Simulation summary

Formula; Space group; Functional; Calculated lowest direct band-gap energy E_dir [eV]
NaLuS2; R-3m; DFT (r2SCAN); 3.661